With PBE, we obtain for Nb (No. 139) a ρ_calc of 8.384 g/cm3, a ⟨d_NN⟩ of 2.745 Å, an a of 2.745 Å, a c lattice constant of 4.883 Å and an average distance from the Nb site to its 12 nearest neighbors of 2.995 Å. In experiments on Nb (Im-3m), the density is 8.59 g/cm³.
With WC, we obtain for MgLiP (No. 189) (remark: doubtful: it includes the strain energy of another functional's geometry) an E_f of -0.7 eV per atom.